Calculated properties

| Crystal | Space group | Case | Theory | Remark | Step formation energy E_step per unit cell along the step [meV] | Ledge energy per unit length [meV/Å] |
|---|---|---|---|---|---|---|
| aluminum | Fm-3m, #225 | [011]-oriented step edge on the (100) face, no reconstruction, monolayer-high, from the (11 -1 1) vicinal surface with 15.6 Å wide terraces | LDA on rescaled PBEsol geometries | the same calculation in r2SCAN+rVV10 missed its lab check; not converged with the slab's thickness or the k-mesh | 134 | 47.6 |
| tantalum | Im-3m, #229 | [001]-oriented step edge on the (110) face, no reconstruction, monolayer-high, from the (320) vicinal surface with 11.6 Å wide terraces | LDA on rescaled PBEsol geometries | the same calculation in r2SCAN+rVV10 missed its lab check | 508 | 156.0 |